Simulation summary

| Compound | Space group | Case | Theory | Calculated max. energy gap near EF [eV] | Calculated HOMO-LUMO energy gap ΔEHL [eV] |
|---|---|---|---|---|---|
| Ag3HfF7 | Cm | Cl substituting for F (site 2 of 5), 14.3% Cl | GGA-PBEsol | 2.248 | 2.248 |